rev-vdW-DF2 run on Si on S's site in free-standing monolayer 2H-WS2 (remark: not checked against measurements) finished: formation energy when neutral (from diamond-structure Si and α-S) = 3.98 eV
rev-vdW-DF2 run on CoI2 on Co(0001) (remark: this method missed its lab check on binding energies) finished: harmonic free energy of adsorption at 10 Pa (200 °C) = -2.88 eV, harmonic free energy of adsorption at 10 Pa (300 °C) = -2.61 eV, harmonic free energy of adsorption at 10 Pa (400 °C) = -2.34 eV